Simulation summary

r²SCAN+rVV10 gives a free-standing (010) film of 6 cation layers cut from polar orthorhombic (Pca21) ZrO2 (polar axis c, 2×1 cell, bare, doped with 1 Ge for Zr per 54 Å² cell, dopants in the middle layers) (remark: not checked against measurements) an average bond-vector change from doping in the 1-from-surface cation layer, both-face mean of 0.10 Å, an average bond-vector change from doping in the 2-from-surface cation layer, both-face mean of 0.21 Å and an average bond-vector change from doping in the 3-from-surface cation layer, both-face mean of 0.41 Å.
r²SCAN+rVV10 predicts that a free-standing (001) film of 6 cation layers cut from monoclinic (P21/c) Hf0.5Zr0.5O2 (Hf and Zr in alternate planes, 2×1 cell, bare, doped with 2 N for O and 1 O vacancy per 53 Å² cell, dopants in the middle layers) (remark: not checked against measurements; the doped film is only metastable) has a mean Δ bond vector, doped vs undoped, cation layer 1 from the face with the higher undoped vacuum level of 0.02 Å, a mean Δ bond vector, doped vs undoped, cation layer 2 from the face with the higher undoped vacuum level of 0.04 Å, a mean Δ bond vector, doped vs undoped, cation layer 3 from the face with the higher undoped vacuum level of 0.09 Å, a mean Δ bond vector, doped vs undoped, cation layer 4 from the face with the higher undoped vacuum level of 0.34 Å, a mean Δ bond vector, doped vs undoped, cation layer 5 from the face with the higher undoped vacuum level of 0.20 Å and a mean Δ bond vector, doped vs undoped, cation layer 6 from the face with the higher undoped vacuum level of 0.06 Å.
r²SCAN+rVV10 predicts that an unsupported (100) nanosheet comprising 6 cationic layers of orthorhombic Pca21-HfO2 (polar axis c, 1×2 cell, bare, doped with 1 Y for Hf and 1 interstitial H per 51 Å² cell, dopants in the middle layers) (remark: not checked against measurements; the doped film is only metastable) has an average bond-vector change from doping in the 1-from-surface cation layer, both-face mean of 0.09 Å, an average bond-vector change from doping in the 2-from-surface cation layer, both-face mean of 0.12 Å and an average bond-vector change from doping in the 3-from-surface cation layer, both-face mean of 0.12 Å.
r²SCAN+rVV10 gives a free-standing wurtzite (P6_3mc) ZnO(10-10) slab with 6 cation layers (2×1 cell, bare, doped with 1 Be for Zn per 34 Å² cell, dopants in the outermost cation layer) (remark: not checked against measurements) a mean change on doping in the bond vectors of cation layer 1, counted from the face near the dopants of 0.24 Å, a mean change on doping in the bond vectors of cation layer 2, counted from the face near the dopants of 0.06 Å, a mean change on doping in the bond vectors of cation layer 3, counted from the face near the dopants of 0.02 Å, a mean change on doping in the bond vectors of cation layer 4, counted from the face near the dopants of 0.01 Å, a mean change on doping in the bond vectors of cation layer 5, counted from the face near the dopants of 0.01 Å and a mean change on doping in the bond vectors of cation layer 6, counted from the face near the dopants of 0.01 Å.
r²SCAN+rVV10 predicts that a free-standing (111) film of 6 cation layers cut from cubic (fluorite, Fm-3m) CeO2 (1×2 cell, bare, doped with 2 Gd for Ce and 1 O vacancy per 102 Å² cell, dopants in the second cation layer) (remark: not checked against measurements) has a mean change on doping in the bond vectors of cation layer 1, counted from the face near the dopants of 0.25 Å, a mean change on doping in the bond vectors of cation layer 2, counted from the face near the dopants of 0.13 Å, a mean change on doping in the bond vectors of cation layer 3, counted from the face near the dopants of 0.03 Å, a mean change on doping in the bond vectors of cation layer 4, counted from the face near the dopants of 0.01 Å, a mean change on doping in the bond vectors of cation layer 5, counted from the face near the dopants of 0.00 Å and a mean change on doping in the bond vectors of cation layer 6, counted from the face near the dopants of 0.00 Å.